Calculated properties

At the r2SCAN meta-GGA level, Bi2PbSnFe12 [P-6m2] (remark: doubtful: it includes the strain energy of another functional's geometry) shows an enthalpy of formation of 0.2 eV atom⁻¹.
According to PET-MAD-S 1.6+D3(BJ) (machine-learned potential), Al5InAs6 [P3m1] has an enthalpy of formation of -0.5 eV atom⁻¹.
At the PET-OMAD-S (machine-learned potential) level, IrNbSi [Pnma] shows an enthalpy of formation of -0.9 eV atom⁻¹.
According to DFT (PBE), CoRu [P2/m] has an enthalpy of formation of 0.2 eV atom⁻¹.
At the rSCAN level, CoCuSi2 [Pmn21] (remark: doubtful: it includes the strain energy of another functional's geometry) shows an enthalpy of formation of -0.1 eV atom⁻¹.
According to DFT (PBEsol), MgLu2S4 [Fd-3m] has an enthalpy of formation of -1.9 eV atom⁻¹.
According to PBEsol+D3, Al2Ga2PBi2Sb [C2] (remark: doubtful: it includes the strain energy of another functional's geometry) has an enthalpy of formation of -0.1 eV atom⁻¹.
At the DFT (PBE) level, NbTa4C5 [I4/mmm] shows an enthalpy of formation of -0.6 eV atom⁻¹.
According to DFT-LDA, Al2CuNi [P4/mmm] (remark: doubtful: it includes the strain energy of another functional's geometry) has an enthalpy of formation of -0.5 eV atom⁻¹.
At the r2SCAN+D3(BJ) level, a two-dimensional crystal of Hf3S2Se2Te2 [C2/m] (1-layer) shows an enthalpy of formation of -1.4 eV atom⁻¹.
According to DFT (PBEsol), Al8N2As4SbP [Fmm2] has an enthalpy of formation of -0.4 eV atom⁻¹.
According to DFT (PBEsol), AlGa3N4 [Amm2] has an enthalpy of formation of -0.8 eV atom⁻¹.